formula, symmetry, functional, result
GaNbNi2, "P63/mmc, No. 194", DFT (r2SCAN), net magnetic moment 0.05 μB/atom
TcHBrCl6, P1, r²SCAN+rVV10, volume 26.1 Å³/atom